Simulation summary

r2SCAN+rVV10//rev-vdW-DF2 predicts that the reaction of adsorbed cyclo[CCHCHCHCH] with adsorbed O to adsorbed cyclo[CCCHCHCH] and OH on Ir(100) (remark: the same calculation in rev-vdW-DF2 missed its lab check) has a reaction barrier referenced to the separately adsorbed reactants of 1.05 eV.
RPBE//rev-vdW-DF2 gives the step HF* + O* → OH* + F* on the (111) facet of Pt (remark: the top lies below the separated reactants or products) a reaction barrier referenced to the separately adsorbed reactants of 0.48 eV.
r2SCAN+rVV10//rev-vdW-DF2 predicts that the reaction SiF* + H* → HF* + Si* on Si-terminated ZrSi2(021) (axes c < a < b) (remark: the same calculation in rev-vdW-DF2 missed its lab check) has a reaction barrier referenced to the separately adsorbed reactants of 2.56 eV.
r2SCAN+rVV10//rev-vdW-DF2 predicts that the reaction MoF6* + Si* → MoF5* + SiF* on Mo(321) precovered with 5.4 Si per nm² (1.11 nm² surface supercell) (remark: the same calculation in rev-vdW-DF2 missed its lab check on clean surfaces' barriers; the barrier may be too low, as DFT didn't follow the whole path; DFT didn't follow the whole path) has a reaction barrier referenced to the separately adsorbed reactants of 0.54 eV.
rev-vdW-DF2 gives the elementary step NH2* + O* → NH* + OH* on Si/Ti-terminated Ti5Si3(0001) (remark: this method missed its lab check; the program warned about an electronic state; an adsorbed atom has sunk below the surface; a much lower path may exist) a reaction barrier referenced to the separately adsorbed reactants of 2.59 eV.
rev-vdW-DF2 predicts that MoF6* + Si* → MoF5* + SiF* on tetragonal MoSi2(110) with mixed Mo/Si termination (remark: this method missed its lab check; a lower path, on which other bonds change too, may exist; the barrier may be too low, as DFT didn't follow the whole path) has a reaction barrier referenced to the separately adsorbed reactants of 0.75 eV.
RPBE//rev-vdW-DF2 gives the elementary step AlH3Cl(ads) + ZrCl3(ads) → ZrHCl3(ads) + AlH2Cl(ads) on Al-terminated D0_23 ZrAl3(110) a reaction barrier referenced to the separately adsorbed reactants of 0.07 eV.
rev-vdW-DF2 predicts that the reaction of adsorbed NH3 with adsorbed I to form adsorbed NH2 and HI on the Si-terminated (210) surface of HfSi (lattice constants b < c < a) (remark: this method missed its lab check; a lower minimum lies just before the saddle) has a reaction barrier referenced to the separately adsorbed reactants of 1.74 eV.
r2SCAN+rVV10//rev-vdW-DF2 gives the elementary step Ru(C2H5)F4* + H* → RuF4* + C2H6* on Al/Ru-terminated RuAl(110) (remark: the same calculation in rev-vdW-DF2 missed its lab check; the energy of spin polarization is rev-vdW-DF2's; only an estimate, as no saddle converged; the slab's lower magnetic state isn't used) a reaction barrier referenced to the separately adsorbed reactants of 2.21 eV.
rev-vdW-DF2 predicts that the reaction NH2* + O* → NH* + OH* on Al/Cu-terminated η2-CuAl(001) (axes b < c < a) (remark: this method missed its lab check) has a reaction barrier referenced to the separately adsorbed reactants of 1.08 eV.
r2SCAN+rVV10//rev-vdW-DF2 predicts that the reaction Hf(MeCp)(NH2)* + H* → Hf(NH2)* + MeCpH* on Hf/N-terminated HfN(100) (MeCpH: 1-methylcyclopentadiene) (remark: the same calculation in rev-vdW-DF2 missed its lab check; only an estimate, as no saddle converged) has a reaction barrier referenced to the separately adsorbed reactants of 3.77 eV.
optB88-vdW//rev-vdW-DF2 predicts that the step SiCl* + H* → HCl* + Si* on the (100) facet of Rh (remark: the same calculation in rev-vdW-DF2 missed its lab check; the path's real top is probably higher; probably too high; only an estimate, as no saddle converged; a reactant or product has no intact minimum) has a reaction barrier referenced to the separately adsorbed reactants of 1.79 eV.
RPBE//rev-vdW-DF2 gives the reaction Al(CH3CH(CH2)CH3)3* + Ni(tmeda)Cl2* → Al(CH3CH(CH2)CH3)3Cl* + Ni(tmeda)Cl* on Al-terminated NiAl(100) (tmeda: tetramethylethylenediamine) (remark: only an estimate, as no saddle converged) a reaction barrier referenced to the separately adsorbed reactants of 1.16 eV.
rev-vdW-DF2 predicts that the reaction Ru(dmbd)(CO)3* + O* → Ru(CO)3* + CH3C(CH2)C(CH3)CH2O* on Ru(10-15) (dmbd: 2,3-dimethylbutadiene) (remark: this method missed its lab check; the barrier may be far too high, as the path may not begin at the reactant's lowest pose) has a reaction barrier referenced to the separately adsorbed reactants of 1.91 eV.
optB88-vdW//rev-vdW-DF2 predicts that *SiH4 + *Br → *SiH3 + *HBr on ScSi(010) (Sc/Si-terminated, cell axes c < a < b) (remark: the same calculation in rev-vdW-DF2 missed its lab check) has a reaction barrier referenced to the separately adsorbed reactants of 2.56 eV.
r2SCAN+rVV10//rev-vdW-DF2 gives the reaction Co(tmeda)Cl2* + SiCl3* → Co(tmeda)Cl* + SiCl4* on Co/Si-terminated CoSi2(110) (tmeda: tetramethylethylenediamine) (remark: the same calculation in rev-vdW-DF2 missed its lab check; a lower minimum lies just before the saddle; only an estimate, as no saddle converged; further bonds break past the saddle; the top lies below the separated reactants or products) a reaction barrier referenced to the separately adsorbed reactants of -0.22 eV.
r2SCAN+rVV10//rev-vdW-DF2 predicts that the reaction TiBr4* + H* → TiBr3* + HBr* on Si-terminated C54-TiSi2(111) precovered with 17.6 H per nm² (1.36 nm² surface supercell) (remark: the same calculation in rev-vdW-DF2 missed its lab check on clean surfaces' barriers; the surface itself rearranges; an adsorbed state may be short-lived; the layer has a lower arrangement that the search missed; the barrier may be too high, as the path starts above the reactants' lowest state; the layer rearranges into a higher form than its reference, and a lower one may exist; the search may have missed a lower arrangement of the layer; may include a further rebuilding of the surface; the path's real top is probably higher; only an estimate, as no saddle converged) has a reaction barrier referenced to the separately adsorbed reactants of 2.48 eV.
r2SCAN+rVV10//rev-vdW-DF2 predicts that the reaction WOF4* + Si* → WOF3* + SiF* on Si-terminated tetragonal WSi2(112) precovered with 14.5 Si per nm² (1.24 nm² cell) (remark: the same calculation in rev-vdW-DF2 missed its lab check on clean surfaces' barriers; an adsorbed state may be short-lived; the surface itself rearranges; the layer rearranges into a higher form than its reference, and a lower one may exist; the search may have missed a lower arrangement of the layer) has a reaction barrier referenced to the separately adsorbed reactants of 1.10 eV.
r2SCAN+rVV10//rev-vdW-DF2 gives NH3* + Cl* → NH2* + HCl* on Al-terminated Ni2Al3(10-11) (remark: the same calculation in rev-vdW-DF2 missed its lab check; a lower minimum lies just before the saddle) a reaction barrier referenced to the separately adsorbed reactants of 1.71 eV.
rev-vdW-DF2 gives the migration of one CH3CH(CH2)CH3 group from surface-bound Al(CH3CH(CH2)CH3)3Br to surface-bound TaBr4 to produce Al(CH3CH(CH2)CH3)2Br* and Ta(CH3CH(CH2)CH3)Br4* on the Al-terminated Al3Ta(110) slab (remark: this method missed its lab check; a much lower path may exist) a reaction barrier referenced to the separately adsorbed reactants of 1.77 eV.
r2SCAN+rVV10//rev-vdW-DF2 predicts that the reaction AlH(CH3)2* + Ti(CH3)Cl3* → AlH(CH3)2Cl* + Ti(CH3)Cl2* on the Al-terminated Al3Ti(110) surface (remark: the same calculation in rev-vdW-DF2 missed its lab check; may include the slab's own magnetism) has a reaction barrier referenced to the separately adsorbed reactants of 0.50 eV.
RPBE//rev-vdW-DF2 predicts that adsorbed MoCl5 reacting with adsorbed Si to give adsorbed MoCl4 plus adsorbed SiCl on the Si-terminated (110) surface of Mo3Si precovered with 8.9 Si per nm² (1.35 nm² surface supercell) (remark: it may split as it lands) has a reaction barrier referenced to the separately adsorbed reactants of 0.76 eV.
optB88-vdW//rev-vdW-DF2 gives MoO(OH)Br2* + H* → MoOBr2* + H2O* on Si-terminated Mo5Si3(110) (remark: the same calculation in rev-vdW-DF2 missed its lab check; only an estimate, as no saddle converged) a reaction barrier referenced to the separately adsorbed reactants of 1.87 eV.